First-principles data

When a sheet of Mo2S2SeTe in Cm (1 layer) is calculated with HSE06+BSE, the E_b (lowest direct exciton) is 0.499 eV and the lowest optically allowed excitonic transition energy is 1.450 eV.